Computed values

DFT (PBEsol) predicts that Heusler Ru2SnTi has a density of states within about 0.2 eV of the Fermi level of 0.136 states/eV per atom. hybrid DFT (HSE06) predicts that AsGa4N3 in P3m1 ((10-10)-plane biaxial strain: -1.5%) has a density of states within about 0.2 eV of the Fermi level of 0.044 states/eV per atom. DFT (PBEsol) predicts that AuInMg2Se4 in Cm has a density of states within about 0.2 eV of the Fermi level of 0.066 states/eV per atom. vdW-DF-C09 gives LaSi3 in Pmmn a density of states within about 0.2 eV of the Fermi level of 0.474 states/eV per atom. optB86b-vdW predicts that Ru2Si in P-62m (keeping the Pd2Si lattice) has a density of states within about 0.2 eV of the Fermi level of 1.276 states/eV per atom and a largest spin moment on one atom of 0.000 μB. AM05 gives Zn2GaAl in C2/m (at 8 GPa) a density of states within about 0.2 eV of the Fermi level of 0.288 states/eV per atom and a mean Fermi velocity of 13.78 10⁵ m/s. DFT (r2SCAN) gives Hg2Li2PSb in R3m (ε = -1.5% along [1-100], all other strain components zero) a density of states within about 0.2 eV of the Fermi level of 0.063 states/eV per atom, an energy relative to the unstrained cell of 1.235 meV/atom and a uniaxial stress, positive in tension of -1.219 GPa. DFT-LDA gives GaH6Y in R-3m (+2% (0001) biaxial strain, out-of-plane dimension fixed) a density of states within about 0.2 eV of the Fermi level of 0.100 states/eV per atom. DFT (r2SCAN) gives MoPt2-type Pt2V (-2.25% (010) biaxial strain, out-of-plane dimension fixed) a density of states within about 0.2 eV of the Fermi level of 0.598 states/eV per atom, a mean Fermi velocity of 5.330 10⁵ m/s, an energy relative to the unstrained cell of 28.47 meV/atom and a mean in-plane stress, positive in tension of -14.96 GPa. DFT (PBEsol) gives Ag2AlCa2 in Immm a density of states within about 0.2 eV of the Fermi level of 0.469 states/eV per atom. GFN1-xTB (tight binding) predicts that Se3Ti in Cmcm has a density of states within about 0.2 eV of the Fermi level of 0.244 states/eV per atom. DFT (r2SCAN) predicts that TaW3 in Cmcm has a density of states within about 0.2 eV of the Fermi level of 0.337 states/eV per atom. DFT (PBEsol) gives Hf2N2Ti in R-3m a density of states within about 0.2 eV of the Fermi level of 0.530 states/eV per atom, a shear modulus (Hill average) of 118.4 GPa, a Young's modulus (Hill average) of 298.4 GPa, an elastic constant C11 of 370.8 GPa, an elastic constant C12 of 74.04 GPa and an elastic constant C13 of 150.4 GPa. HISS gives MgZr3N in Pmmm a density of states within about 0.2 eV of the Fermi level of 0.321 states/eV per atom. In experiments on unstrained Mn3Rh (cubic, Pm-3m), the ordered moment is 3.5 μB (for Mn, 4.2 K). LDA (VWN) predicts that Mn3Rh in Pm-3m ((001)-plane biaxial strain: +0.75%) has a density of states within about 0.2 eV of the Fermi level of 1.544 states/eV per atom, a mean Fermi velocity of 3.003 10⁵ m/s and a largest spin moment on one atom of 0.000 μB. MS1 gives Fe2Ge3Mn in Cmmm a density of states within about 0.2 eV of the Fermi level of 0.480 states/eV per atom, a spin polarisation near the Fermi level of -23.56 % and a largest spin moment on one atom of 2.357 μB. DFT-LDA predicts that WRh in P4/nmm (on the lattice of WAg) has a density of states within about 0.2 eV of the Fermi level of 0.979 states/eV per atom. revTPSS predicts that HgMg2Zr2 in I4/mmm has a density of states within about 0.2 eV of the Fermi level of 0.884 states/eV per atom. DFT-LDA predicts that V in Pm-3n has a density of states within about 0.2 eV of the Fermi level of 1.362 states/eV per atom and an energy relative to the bcc structure of 63.06 meV/atom. DFT (PBEsol) gives CrSn4 in Im-3m (keeping the CrAl4 lattice) a density of states within about 0.2 eV of the Fermi level of 0.584 states/eV per atom, a spin polarisation near the Fermi level of 21.15 % and a largest spin moment on one atom of 1.344 μB. DFT-LDA gives O4Ti3 in I4/mmm a density of states within about 0.2 eV of the Fermi level of 0.320 states/eV per atom. SCAN predicts that Zr3Hf2AlC2 in P3m1 (on the lattice of Zr3Ta2AlC2) has a density of states within about 0.2 eV of the Fermi level of 0.363 states/eV per atom. hybrid DFT (HSE06) predicts that H6PdPt in R-3 ((10-10)-plane biaxial strain: +0.8%) has a density of states within about 0.2 eV of the Fermi level of 0.107 states/eV per atom, an energy relative to the unstrained cell of 0.223 meV/atom and a mean in-plane stress, positive in tension of 0.524 GPa. vdW-DF predicts that CSiTa2 in R-3m has a density of states within about 0.2 eV of the Fermi level of 0.654 states/eV per atom and a mean Fermi velocity of 5.147 10⁵ m/s.